First-principles data

Task: estimate the r²SCAN result for a Si dangling bond (backed by three Si, a centre of the Pb family) with added H near the interface of SiO2 on Si(001) (model 3) (0.9 Å into the Si from interface 1) (remark: one site in one model; a lower structure may be missing; the same calculation in HSE06 missed its lab check).
Answer: BE w.r.t. interstitial H at 8.3 Å into Si (BE > 0 if bound, E_F = E_VBM of Si) 2.18 eV, E_bind w.r.t. interstitial H lying 8.3 Å into the Si (mid-gap Fermi energy in Si, positive for exothermic binding) 2.56 eV and H binding energy referenced to an interstitial site 8.3 Å inside the Si (Fermi energy at the CBM of Si, positive if favorable) 2.34 eV